amorphous In-Ga-Zn oxide (In:Ga:Zn = 2:2:1), O atom (bonded to 3 In at 2.04 to 2.13 Å), defect-free, quenched sample 5; r²SCAN (remark: such values missed their lab check; a learned potential made the glass); quadrupole coupling C_Q of ¹⁷O: 4.89 MHz; field-gradient asymmetry η: 0.81
a-In₂O₃, O atom (bonded to 4 In at 2.10 to 2.61 Å), quenched sample no. 4, free of defects; HSE06 on r2SCAN geometries (remark: such values missed their lab check; a learned potential made the glass); quadrupole coupling C_Q of ¹⁷O: -3.71 MHz
amorphous In-Ga oxide (In:Ga = 2:1), O atom (bonded to 3 In; 3.15 Å from the defect) at an O vacancy (charge 0; the missing O was bonded to 2 In and 1 Ga; nearest metals In at 1.7 Å, In at 1.7 Å, Ga at 2.6 Å, Ga at 3.1 Å and Ga at 3.3 Å); r²SCAN (remark: such values missed their lab check; a learned potential made the glass; it may ionize in a larger cell); quadrupole coupling C_Q of ¹⁷O: 3.81 MHz; field-gradient asymmetry η: 0.48
amorphous gallium zinc oxide with an atomic Ga:Zn ratio of 5:1, O atom (bonded to 3 Ga at 1.86 to 1.97 Å), quenched sample no. 1, free of defects; HSE06 on r2SCAN geometries (remark: such values missed their lab check; a learned potential made the glass); quadrupole coupling C_Q of ¹⁷O: 5.84 MHz
a-InGaZnO₄, O atom (bonded to 1 In, 1 Ga and 1 Zn; 3.90 Å from the defect) at interstitial H (charge +1; as a hydroxyl; nearest metals Ga at 2.3 Å, In at 2.7 Å, In at 2.8 Å, Ga at 2.8 Å and In at 3.0 Å); HSE06 on r2SCAN geometries (remark: such values missed their lab check; a learned potential made the glass); quadrupole coupling C_Q of ¹⁷O: 4.70 MHz
amorphous InGaZnO_x (In/Ga/Zn molar ratio 3/2/1), O atom (bonded to 1 In and 2 Ga; 3.50 Å from the defect) at interstitial H (charge -1; as H on metal; nearest metals Zn at 1.8 Å, In at 1.9 Å, Ga at 2.9 Å, Zn at 3.1 Å and In at 3.1 Å); r²SCAN (remark: such values missed their lab check; a learned potential made the glass; usually not the lowest form at this charge); quadrupole coupling C_Q of ¹⁷O: -3.64 MHz; field-gradient asymmetry η: 0.78
amorphous indium zinc oxide with an atomic In:Zn ratio of 2:1, O atom (bonded to 1 In and 3 Zn at 1.93 to 2.22 Å), quenched sample no. 1, free of defects; r²SCAN (remark: such values missed their lab check; a learned potential made the glass); quadrupole coupling C_Q of ¹⁷O: -2.46 MHz; field-gradient asymmetry η: 0.39
amorphous In-Ga-Zn oxide (In:Ga:Zn = 2:1:2), O atom (bonded to 3 In and 1 Zn at 2.02 to 2.24 Å), defect-free, quenched sample 2; r2SCAN with semicore states (remark: such values missed their lab check; a learned potential made the glass); quadrupole coupling C_Q of ¹⁷O: -2.28 MHz
amorphous In-Ga-Zn oxide (In:Ga:Zn = 2:1:1), O atom (bonded to 3 In; 3.44 Å from the defect) at an O vacancy (charge 0; the missing O was bonded to 1 In, 1 Ga and 1 Zn; nearest metals Ga at 1.5 Å, In at 1.9 Å, Zn at 2.5 Å, Ga at 3.4 Å and Zn at 3.5 Å); r²SCAN (remark: such values missed their lab check; a learned potential made the glass); quadrupole coupling C_Q of ¹⁷O: 4.08 MHz; field-gradient asymmetry η: 0.50
a-Ga₂O₃, O atom (bonded to 3 Ga; 3.30 Å from the defect) at an O vacancy (charge +2; the missing O was bonded to 3 Ga; nearest metals Ga at 1.9 Å, Ga at 2.0 Å, Ga at 2.1 Å, Ga at 2.7 Å and Ga at 2.9 Å); HSE06 on r2SCAN geometries (remark: such values missed their lab check; a learned potential made the glass); quadrupole coupling C_Q of ¹⁷O: 6.31 MHz
amorphous InGaZnO_x (In/Ga/Zn molar ratio 10/1/1), O atom (bonded to 4 In; 2.72 Å from the defect) at an O vacancy (charge 0; the missing O was bonded to 4 In; nearest metals In at 1.9 Å, In at 2.1 Å, In at 2.3 Å, In at 2.3 Å and In at 3.4 Å); LAK on r2SCAN geometries (remark: such values missed their lab check; a learned potential made the glass); quadrupole coupling C_Q of ¹⁷O: -1.94 MHz
amorphous Ga-Zn oxide (Ga:Zn = 2:1), O atom (bonded to 1 Ga and 2 Zn; 3.66 Å from the defect) at an O vacancy (charge 0; the missing O was bonded to 1 Ga and 2 Zn; nearest metals Zn at 1.3 Å, Ga at 1.8 Å, Zn at 2.8 Å, Ga at 3.0 Å and Zn at 3.1 Å); r²SCAN (remark: such values missed their lab check; a learned potential made the glass; includes a lasting rearrangement of the glass); quadrupole coupling C_Q of ¹⁷O: 5.74 MHz; field-gradient asymmetry η: 0.10